DFT results

La3Ni3In8 (space group C2/m, #12); r2SCAN; real permittivity ε′ at 633 nm: -1.7; absorptive part ε2 of the complex permittivity for 633 nm light: 23
YSc3C2Te2 (space group P3m1, #156); r2SCAN; real permittivity ε′ at 633 nm: 11; absorptive part ε2 of the complex permittivity for 633 nm light: 11
Mg8Pt (space group I4/mmm, #139); r2SCAN; real permittivity ε′ at 633 nm: -26; absorptive part ε2 of the complex permittivity for 633 nm light: 22
MgNi2Al (space group Fm-3m, #225); r2SCAN; real permittivity ε′ at 633 nm: -3.4; absorptive part ε2 of the complex permittivity for 633 nm light: 10
YAgGa6 (space group P4/mmm); r2SCAN; real permittivity ε′ at 633 nm: -2.3; absorptive part ε2 of the complex permittivity for 633 nm light: 27
Dy3Ir3Ga8 (space group Immm, #71); r2SCAN; real permittivity ε′ at 633 nm: 6.7; absorptive part ε2 of the complex permittivity for 633 nm light: 20
Ni2Cu3Zn4 (space group C2/m); r2SCAN; real permittivity ε′ at 633 nm: -8.9; absorptive part ε2 of the complex permittivity for 633 nm light: 12
Tb2Ni2In (space group P4/mbm); r2SCAN; real permittivity ε′ at 633 nm: -4.4; absorptive part ε2 of the complex permittivity for 633 nm light: 19
TaRhP (space group Pnma, #62); r2SCAN; real permittivity ε′ at 633 nm: 11; absorptive part ε2 of the complex permittivity for 633 nm light: 23
SrCa2Al4 (space group Immm); r2SCAN; real permittivity ε′ at 633 nm: -9.1; absorptive part ε2 of the complex permittivity for 633 nm light: 19
Sc4IrCu2Ga (space group R-3m, #166); r2SCAN; real permittivity ε′ at 633 nm: 0.46; absorptive part ε2 of the complex permittivity for 633 nm light: 13
Y5InTe4 (space group I4/m, #87); r2SCAN+rVV10; real permittivity ε′ at 633 nm: 2.0; absorptive part ε2 of the complex permittivity for 633 nm light: 9.9
Pd2PtAgB (space group P4/mmm, #123); r2SCAN; real permittivity ε′ at 633 nm: -9.2; absorptive part ε2 of the complex permittivity for 633 nm light: 26
Sc5O7 (space group C2/m, #12); r2SCAN; real permittivity ε′ at 633 nm: 1.5; absorptive part ε2 of the complex permittivity for 633 nm light: 0.95
CaPd7 (space group Fm-3m); r2SCAN; real permittivity ε′ at 633 nm: -8.6; absorptive part ε2 of the complex permittivity for 633 nm light: 16
CaNi5In7 (space group Imm2); r2SCAN; real permittivity ε′ at 633 nm: 1.1; absorptive part ε2 of the complex permittivity for 633 nm light: 16